First-principles data

[r²SCAN] As2 In1 Sn2 (R-3m): signed spin polarisation of the current (majority +, minority −) = 0.00 %, minimum plasma frequency over all directions = 4.09 eV, largest plasma energy ħω_p along any direction = 5.54 eV, resistivity × mean free path (ρλ) = 18.7 10⁻¹⁶ Ω m², resistivity times electron mean free path along the axis where the product is smallest = 16.2 10⁻¹⁶ Ω m², worst-axis ρλ product = 27.4 10⁻¹⁶ Ω m²
[r2SCAN+rVV10] O13 P2 W3 (Pnma): signed spin polarisation of the current (majority +, minority −) = -1 %, ratio of the largest to the intermediate principal plasma frequency = 1.8
[r²SCAN] N1 Ti3 Zn1 (Pm-3m): signed spin polarisation of the current (majority +, minority −) = 0.00 %, minimum plasma frequency over all directions = 3.12 eV, largest plasma energy ħω_p along any direction = 3.12 eV, resistivity × mean free path (ρλ) = 14.9 10⁻¹⁶ Ω m², resistivity times electron mean free path along the axis where the product is smallest = 14.9 10⁻¹⁶ Ω m², worst-axis ρλ product = 14.9 10⁻¹⁶ Ω m²
[r²SCAN] As3 Cu4 Sr1 (P4/mmm): signed spin polarisation of the current (majority +, minority −) = 0.00 %, minimum plasma frequency over all directions = 3.86 eV, largest plasma energy ħω_p along any direction = 3.88 eV, resistivity × mean free path (ρλ) = 19.6 10⁻¹⁶ Ω m², resistivity times electron mean free path along the axis where the product is smallest = 18.8 10⁻¹⁶ Ω m², worst-axis ρλ product = 20.1 10⁻¹⁶ Ω m²
[r²SCAN] ZrRu2 (P63/mmc): signed spin polarisation of the current (majority +, minority −) = 0.00 %, minimum plasma frequency over all directions = 2.61 eV, largest plasma energy ħω_p along any direction = 3.38 eV, resistivity × mean free path (ρλ) = 14.9 10⁻¹⁶ Ω m², resistivity times electron mean free path along the axis where the product is smallest = 11.9 10⁻¹⁶ Ω m², worst-axis ρλ product = 17.1 10⁻¹⁶ Ω m²
[r2SCAN+rVV10] Ba2 Hf1 O6 Ta1 (Fm-3m): signed spin polarisation of the current (majority +, minority −) = 0.00 %, rms Fermi velocity = 5.76 10⁵ m/s, minimum plasma frequency over all directions = 3.62 eV, resistivity × mean free path (ρλ) = 21.6 10⁻¹⁶ Ω m², resistivity times electron mean free path along the axis where the product is smallest = 21.6 10⁻¹⁶ Ω m², worst-axis ρλ product = 21.6 10⁻¹⁶ Ω m²
[r²SCAN] anti-CdI2-type dititanium oxide (P-3m1): signed spin polarisation of the current (majority +, minority −) = 0.00 %, minimum plasma frequency over all directions = 3.17 eV, largest plasma energy ħω_p along any direction = 4.87 eV, resistivity × mean free path (ρλ) = 16.2 10⁻¹⁶ Ω m², resistivity times electron mean free path along the axis where the product is smallest = 11.0 10⁻¹⁶ Ω m², worst-axis ρλ product = 21.2 10⁻¹⁶ Ω m²
[r2SCAN+rVV10] Nb4NiP (P4/mcc): signed spin polarisation of the current (majority +, minority −) = 0.00 %, rms Fermi velocity = 2.64 10⁵ m/s, minimum plasma frequency over all directions = 2.65 eV, resistivity × mean free path (ρλ) = 16.1 10⁻¹⁶ Ω m², resistivity times electron mean free path along the axis where the product is smallest = 12.0 10⁻¹⁶ Ω m², worst-axis ρλ product = 19.5 10⁻¹⁶ Ω m²
[r²SCAN] Zr5Zn4 (I4/mmm): signed spin polarisation of the current (majority +, minority −) = 0.00 %, minimum plasma frequency over all directions = 1.47 eV, largest plasma energy ħω_p along any direction = 2.76 eV, resistivity × mean free path (ρλ) = 29.4 10⁻¹⁶ Ω m², resistivity times electron mean free path along the axis where the product is smallest = 23.4 10⁻¹⁶ Ω m², worst-axis ρλ product = 60.2 10⁻¹⁶ Ω m²
[r2SCAN+rVV10] rock-salt gallium telluride (Fm-3m): signed spin polarisation of the current (majority +, minority −) = 0.00 %, rms Fermi velocity = 12.64 10⁵ m/s, minimum plasma frequency over all directions = 7.77 eV, resistivity × mean free path (ρλ) = 10.3 10⁻¹⁶ Ω m², resistivity times electron mean free path along the axis where the product is smallest = 10.3 10⁻¹⁶ Ω m², worst-axis ρλ product = 10.3 10⁻¹⁶ Ω m²
[r²SCAN] Te4 Zr5 (I4/m): signed spin polarisation of the current (majority +, minority −) = 0.00 %, minimum plasma frequency over all directions = 2.37 eV, largest plasma energy ħω_p along any direction = 2.50 eV, resistivity × mean free path (ρλ) = 25.7 10⁻¹⁶ Ω m², resistivity times electron mean free path along the axis where the product is smallest = 25.0 10⁻¹⁶ Ω m², worst-axis ρλ product = 27.1 10⁻¹⁶ Ω m²
[r2SCAN+rVV10] In3Sn (Pm-3m): signed spin polarisation of the current (majority +, minority −) = 0.00 %, rms Fermi velocity = 14.41 10⁵ m/s, minimum plasma frequency over all directions = 9.99 eV, resistivity × mean free path (ρλ) = 7.5 10⁻¹⁶ Ω m², resistivity times electron mean free path along the axis where the product is smallest = 7.5 10⁻¹⁶ Ω m², worst-axis ρλ product = 7.5 10⁻¹⁶ Ω m²
[r2SCAN+rVV10] Ba3 Hf2 K1 Nb2 O12 (P-4m2): signed spin polarisation of the current (majority +, minority −) = 0.00 %, rms Fermi velocity = 4.14 10⁵ m/s, minimum plasma frequency over all directions = 2.50 eV, resistivity × mean free path (ρλ) = 32.2 10⁻¹⁶ Ω m², resistivity times electron mean free path along the axis where the product is smallest = 32.2 10⁻¹⁶ Ω m², worst-axis ρλ product = 32.3 10⁻¹⁶ Ω m²
[r2SCAN+rVV10] ErSi (Pnma): signed spin polarisation of the current (majority +, minority −) = 0.00 %, rms Fermi velocity = 5.29 10⁵ m/s, minimum plasma frequency over all directions = 2.46 eV, resistivity × mean free path (ρλ) = 18.2 10⁻¹⁶ Ω m², resistivity times electron mean free path along the axis where the product is smallest = 9.1 10⁻¹⁶ Ω m², worst-axis ρλ product = 40.8 10⁻¹⁶ Ω m²
[r2SCAN+rVV10] B1 Be1 Hf1 (P-6m2): signed spin polarisation of the current (majority +, minority −) = 0.00 %, rms Fermi velocity = 7.34 10⁵ m/s, minimum plasma frequency over all directions = 5.81 eV, resistivity × mean free path (ρλ) = 9.7 10⁻¹⁶ Ω m², resistivity times electron mean free path along the axis where the product is smallest = 9.5 10⁻¹⁶ Ω m², worst-axis ρλ product = 10.3 10⁻¹⁶ Ω m²
[r²SCAN] Ag4 Au3 Zn1 (P4/mmm): signed spin polarisation of the current (majority +, minority −) = 0.00 %, minimum plasma frequency over all directions = 7.46 eV, largest plasma energy ħω_p along any direction = 7.63 eV, resistivity × mean free path (ρλ) = 10.9 10⁻¹⁶ Ω m², resistivity times electron mean free path along the axis where the product is smallest = 10.7 10⁻¹⁶ Ω m², worst-axis ρλ product = 11.0 10⁻¹⁶ Ω m²
[r²SCAN] C2 Hf1 Lu1 (R-3m): signed spin polarisation of the current (majority +, minority −) = 0.00 %, minimum plasma frequency over all directions = 6.21 eV, largest plasma energy ħω_p along any direction = 6.36 eV, resistivity × mean free path (ρλ) = 8.8 10⁻¹⁶ Ω m², resistivity times electron mean free path along the axis where the product is smallest = 8.8 10⁻¹⁶ Ω m², worst-axis ρλ product = 8.9 10⁻¹⁶ Ω m²
[r²SCAN] Al7 Ge1 Re4 (P4mm): signed spin polarisation of the current (majority +, minority −) = -17 %, minimum plasma frequency over all directions = 3.00 eV, largest plasma energy ħω_p along any direction = 3.09 eV, resistivity × mean free path (ρλ) = 18.1 10⁻¹⁶ Ω m², resistivity times electron mean free path along the axis where the product is smallest = 18.0 10⁻¹⁶ Ω m², worst-axis ρλ product = 18.4 10⁻¹⁶ Ω m²
[r²SCAN] Mg2SbN (P63/mmc): signed spin polarisation of the current (majority +, minority −) = 0.00 %, minimum plasma frequency over all directions = 0.11 eV, largest plasma energy ħω_p along any direction = 7.95 eV, resistivity × mean free path (ρλ) = 19.7 10⁻¹⁶ Ω m², resistivity times electron mean free path along the axis where the product is smallest = 13.2 10⁻¹⁶ Ω m², rms Fermi velocity = 16.91 10⁵ m/s
[r2SCAN+rVV10] As1 F6 Hg2 (I4/mmm): signed spin polarisation of the current (majority +, minority −) = 0.00 %, rms Fermi velocity = 3.61 10⁵ m/s, minimum plasma frequency over all directions = 0.10 eV, resistivity × mean free path (ρλ) = 40.2 10⁻¹⁶ Ω m², resistivity times electron mean free path along the axis where the product is smallest = 26.8 10⁻¹⁶ Ω m², a-axis plasma energy ħω_p = 2.69 eV
[r²SCAN] rock-salt yttrium monosulfide: signed spin polarisation of the current (majority +, minority −) = 0.00 %, minimum plasma frequency over all directions = 6.93 eV, largest plasma energy ħω_p along any direction = 6.93 eV, resistivity × mean free path (ρλ) = 10.0 10⁻¹⁶ Ω m², resistivity times electron mean free path along the axis where the product is smallest = 10.0 10⁻¹⁶ Ω m², worst-axis ρλ product = 10.0 10⁻¹⁶ Ω m²
[r²SCAN] tin monophosphide (P-3m1): signed spin polarisation of the current (majority +, minority −) = 0.00 %, minimum plasma frequency over all directions = 1.74 eV, largest plasma energy ħω_p along any direction = 1.99 eV, resistivity × mean free path (ρλ) = 68.3 10⁻¹⁶ Ω m², resistivity times electron mean free path along the axis where the product is smallest = 61.9 10⁻¹⁶ Ω m², worst-axis ρλ product = 86.2 10⁻¹⁶ Ω m²
[r2SCAN+rVV10] rutile niobium dioxide: signed spin polarisation of the current (majority +, minority −) = 0.00 %, rms Fermi velocity = 4.46 10⁵ m/s, minimum plasma frequency over all directions = 3.10 eV, resistivity × mean free path (ρλ) = 11.4 10⁻¹⁶ Ω m², resistivity times electron mean free path along the axis where the product is smallest = 6.2 10⁻¹⁶ Ω m², worst-axis ρλ product = 19.6 10⁻¹⁶ Ω m²
[r2SCAN+rVV10] AgIn (Cmcm): signed spin polarisation of the current (majority +, minority −) = 0.00 %, rms Fermi velocity = 12.57 10⁵ m/s, minimum plasma frequency over all directions = 6.85 eV, resistivity × mean free path (ρλ) = 11.1 10⁻¹⁶ Ω m², resistivity times electron mean free path along the axis where the product is smallest = 10.2 10⁻¹⁶ Ω m², worst-axis ρλ product = 13.4 10⁻¹⁶ Ω m²